Calculated properties

Formula & Symmetry & Case & Functional & Remark & Distance from the Mo atom to its nearest neighbour, Te (charge +2) [Å] & Displacement of the Mo atom from the lattice site (charge +2) [Å] & Distance from the Mo atom to its nearest neighbour, Te (charge +1) [Å] & Displacement of the Mo atom from the lattice site (charge +1) [Å] & Distance from the Mo atom to its nearest neighbour, Te (charge 0) [Å] & Displacement of the Mo atom from the lattice site (charge 0) [Å] \\
\hline
zinc-blende CdTe & F-43m & Mo on Cd's site & r2SCAN+rVV10 & this charge state isn't settled & 2.66 & 0.07 & 2.73 & 0.09 & 2.70 & 0.12 \\